Simulation summary

## amorphous indium zinc oxide with an atomic In:Zn ratio of 1:5, O atom (neighbours Zn at 1.91 Å (which has 4 O), Zn at 2.00 Å (4 O), Zn at 2.01 Å (4 O), Zn at 2.05 Å (4 O)), pristine structure from quench run 2
HSE06 ΔSCF on r2SCAN geometries results
remark: not checked against measurements; a learned potential made the glass
O 1s XPS binding energy shift vs. the mean over O atoms in the defect-free film: -0.24 eV